cesium fluoroborate(001) slab in Pnma, no. 62, 11.5 Å thick layer
functional: PET-MAD-S 1.6+D3(BJ) (machine-learned potential)
surface energy per unit area: 0.19 J m-2

C54 titanium disilicide(110) slab in Fddd, no. 70, 8.2 Å thick layer
functional: optB88-vdW
remark: doubtful: it includes the strain energy of another functional's geometry
surface energy per unit area: 2.26 J m-2

iridium(0001) slab in P6₃/mmc, no. 194, 4.4 Å thick layer
functional: HSE06
remark: doubtful: it includes the strain energy of another functional's geometry
surface energy per unit area: 2.61 J m-2

La-Ir-Ga compound LaIr₂Ga₂ in P4/nmm, no. 129, (100) face, 4.3 Å thick layer
functional: PET-OMAD-S (machine-learned potential)
surface energy per unit area: 1.25 J m-2

high-pressure orthorhombic iron tetraphosphide(001) slab, 10.9 Å thick layer
functional: r²SCAN
surface energy per unit area: 1.23 J m-2

Pt-Ni-Cu compound PtNi₂Cu₅ in I4/mmm, no. 139, (100) face, 3.6 Å thick layer
functional: HSE06
remark: doubtful: it includes the strain energy of another functional's geometry
surface energy per unit area: 1.32 J m-2

Ni-Sn compound NiSn₄ in P4/nbm, no. 125, (100) face, 12.5 Å thick layer
functional: MACE-MPA-0 (machine-learned potential)
surface energy per unit area: 0.55 J m-2

Mn-Co compound MnCo₂ in Cmcm, no. 63, (010) face, 6.3 Å thick layer
functional: mBEEF
remark: doubtful: it includes the strain energy of another functional's geometry
surface energy per unit area: 1.91 J m-2

potassium strontium rhodium hydride KSrRhH₆ in F4̄3m, no. 216, (110) face, 5.4 Å thick layer
functional: rev-vdW-DF2
remark: doubtful: it includes the strain energy of another functional's geometry
surface energy per unit area: 0.46 J m-2

yttrium scandium sulfide Y₄ScS₄ in I4/m, no. 87, (100) face, 8.4 Å thick layer
functional: HISS
remark: doubtful: it includes the strain energy of another functional's geometry
surface energy per unit area: 0.91 J m-2

Y-Rh-Zn compound Y₂RhZn₆ in P3̄m1, no. 164, (112̄0) face, 5.6 Å thick layer
functional: HSE06
remark: doubtful: it includes the strain energy of another functional's geometry
surface energy per unit area: 1.20 J m-2

indium tin selenide InSnSe₃ in P1̄, no. 2, (001) face, 21.6 Å thick layer
functional: LDA
remark: doubtful: it includes the strain energy of another functional's geometry
surface energy per unit area: 0.49 J m-2

titanium hafnium molybdenum carbide Ti₂HfMoC₄ in C2/m, no. 12, (010) face, 7.7 Å thick layer
functional: PET-OMAD-S (machine-learned potential)
surface energy per unit area: 3.38 J m-2

Pt-Ag compound Pt₄Ag₅ in I4/mmm, no. 139, (110) face, 12.0 Å thick layer
functional: r²SCAN
surface energy per unit area: 1.70 J m-2

Sr3BeN2O in P4/mmm, (110) surface, 13.2 Å film
functional: r²SCAN
surface energy per unit area: 0.61 J m-2

VBiO3 in Pnma, (100) surface, 11.2 Å film
functional: MS-B86bl
remark: doubtful: it includes the strain energy of another functional's geometry
surface energy per unit area: 0.81 J m-2